{"formula": "VTaO4 (vanadium tantalum oxide)", "sg": "F222", "xc": "r2SCAN+rVV10", "remark": "not the ground state", "density of electronic states g(E) within roughly 0.4 eV on either side of the Fermi level [states/eV per atom]": 0.325, "largest local spin magnetic moment μ_spin [Bohr magnetons]": 1.559}